First-principles data

[r2SCAN meta-GGA] t-HfO2: energy relative to the fluorite structure = -33.41 meV/atom
[r2SCAN meta-GGA] monoclinic ZrO2 (P2_1/c): energy relative to the fluorite structure = -56.18 meV/atom